DFT results

* MgAg4Al2 (R-3m), (0001) surface, 20.8 Å film: r2SCAN+rVV10 density of states within about 0.2 eV of the Fermi level 0.259 states/eV per atom
* tetragonal Zr3Pd5 (#123), (110) slab, 9.7 Å film: HSE06 density of states within about 0.2 eV of the Fermi level 0.512 states/eV per atom
* La2AsTe (P4/mmm), (110) surface, 9.4 Å film: HSE06 (remark: doubtful) density of states within about 0.2 eV of the Fermi level 0.252 states/eV per atom
* orthorhombic WMoIrAg (#51), (100) slab, 8.9 Å film: HSEsol density of states within about 0.2 eV of the Fermi level 0.612 states/eV per atom
* Ti2CrZn (P4/mmm), (110) surface, 8.7 Å film: HSE06 density of states within about 0.2 eV of the Fermi level 0.852 states/eV per atom
* K2TcCl6, (111) film, about 11 Å thick, with Ag for the outermost K: LDA density of states within about 0.2 eV of the Fermi level 1.153 states/eV per atom
* hexagonal Hf2PbC (#194), (11-20) slab, 6.7 Å film: r2SCAN+rVV10+SOC density of states within about 0.2 eV of the Fermi level 0.544 states/eV per atom
* monoclinic PtAuAg2 (#12): HSE06 density of states within about 0.2 eV of the Fermi level 0.286 states/eV per atom, mean Fermi velocity 10.57 10⁵ m/s